{"formula": "In3Ga2P5", "sg": "I-4m2", "xc": "r²SCAN", "cell volume per atom [Å3/atom]": 23}
{"formula": "Cd5S3Se2", "sg": "I-4m2", "xc": "PBEsol", "cell volume per atom [Å3/atom]": 26}